a-InGaZnO4 cooled at a rate of 270 × 10¹² K/s, O atom (bonded to 2 Ga and 2 Zn at 1.84 to 2.24 Å), defect-free, quenched sample 3; DFT-r2SCAN (remark: such values missed their lab check; a learned potential made the glass); ¹⁷O quadrupolar coupling constant C_Q -2.99 MHz; ηQ 0.61